According to r²SCAN+rVV10, monoclinic Tl$_{2}$Mn$_{2}$TiTe$_{6}$ (C2/m) has a total magnetic moment per atom of 0.7 μ_B/atom. At the r²SCAN shifted to the HSE06 gap level, SrNb2O6 (P21/c) shows a n$_{b}$(589 nm) of 2.13, an index of refraction at 589 nm for light polarized 16° from the c-axis of 2.20 and an index of refraction at 16° to the a-axis for a wavelength of 589 nm of 2.25. According to r²SCAN, CaScNi4 (F-43m) has a mean Ca Bader volume of 11.8 Å^3, a mean Sc Bader volume of 11.4 Å^3 and a mean Ni Bader volume of 15.4 Å^3. At the r²SCAN+rVV10 level, triclinic La$_{7}$MnBr$_{12}$ (P$\bar{1}$) shows a mean atomic volume of 36 Å³ per atom. According to r²SCAN, MoMnAlC (P-3m1) has a mean Mo Bader volume of 15.8 Å^3, a mean Mn Bader volume of 11.4 Å^3, a mean Al Bader volume of 12.7 Å^3 and a mean C Bader volume of 9.2 Å^3. At the r²SCAN+U level, trigonal BaV$_{2}$F$_{6}$ (P$\bar{3}$1m) shows a largest spin magnetic moment in an atom-centered sphere of 2.28 μB. According to r²SCAN, cubic V$_{6}$PtGe (Pm$\bar{3}$) has a formation energy of -0.4 eV per atom. According to r²SCAN, hexagonal Y$_{4}$InSnN$_{2}$ (P$\bar{6}$m2) has a CIELAB lightness of 77, a CIELAB a* (+ red, − green) of -2, a CIELAB b* of 6 and a C* (CIELAB color) of 6. According to r²SCAN, orthorhombic Mg$_{2}$Rh$_{2}$Ge (Immm) has a Rh-4d N(E$_{F}$) per eV per Rh atom of 0.44, a Ge-4s N(E$_{F}$) per eV per Ge atom of 0.083 and a Ge-4p N(E$_{F}$) per eV per Ge atom of 0.44. At the r²SCAN+rVV10 level, CsLaI4 (Cmc2_1) shows a computed minimum direct band gap of 3.24 eV and a computed band gap with SOC of 2.95 eV. According to HSE, Cs2CeAg2S4 (C2/m) has a computed E$_{gap}$ of 1.4 eV. According to r²SCAN, tetragonal Ni$_{4}$CuAl$_{5}$ (P4/mmm) has an imaginary part of the interband dielectric function at 0.5 eV of 41, an imaginary part of the interband dielectric function at 0.75 eV of 12, an imaginary part of the interband dielectric function at 1 eV of 6.7, an imaginary part of the interband dielectric function at 1.25 eV of 7.5, an imaginary part of the interband dielectric function at 1.5 eV of 7.3 and an imaginary part of the interband dielectric function at 2 eV of 12. According to r²SCAN+rVV10, monoclinic NiRh$_{3}$Se$_{8}$ (C2/m) has an average QTAIM charge of Ni of 0.48 e, an average QTAIM charge of Rh of 0.30 e and an average QTAIM charge of Se of -0.17 e. According to r²SCAN+rVV10, monoclinic Au$_{5}$Bi$_{6}$ (C2/m) has an intraband plasma frequency of 5.19 eV, a root-mean-square Fermi velocity of 8.06 ×10⁵ m/s, a resistivity–mean free path product (ρλ) of 15.8 ×10⁻¹⁶ Ω m², an ω$_{p}$,min of 4.64 eV, an ω$_{p}$,max of 5.48 eV and a ρ × λ (best axis) of 14.1 ×10⁻¹⁶ Ω m². At the r²SCAN level, cubic ordered Mg$_{1.5}$Zn$_{0.5}$Ni (Fd$\bar{3}$m) shows a CIELAB lightness of 84, a CIELAB a* (+ red, − green) of 2, a CIELAB b* of 3 and a C* (CIELAB color) of 4. At the r²SCAN+rVV10 level, KLiTlBr3 (P21/m) shows a mean K Bader volume of 21.7 Å^3, a mean Li Bader volume of 3.8 Å^3, a mean Tl Bader volume of 33.5 Å^3 and a mean Br Bader volume of 42.2 Å^3.